Computed values

| formula | space group | case | functional | theoretical minimum vertical band gap [eV] | experimental value |
|---|---|---|---|---|---|
| cubic perovskite LaAlO₃ | - | - | hybrid DFT (HSE06) | 4.989 | LaAlO3 (perovskite, R-3c): band gap = 5.6 eV |
| HfZrTi2O8 | Pmm2 | +3% shear strain between [001] and [010] | hybrid DFT (HSE06) | 3.760 | - |